Simulation summary

Q: What does WC give for MgCd2As2 [P-3m1]?
A: The volume is 22.1 Å³ per atom.

Q: What does r2SCAN give for Co2NbTaSi2 [P-4m2] (+1.5% biaxial strain in the (001) plane)?
A: The computed band gap is 1.11 eV.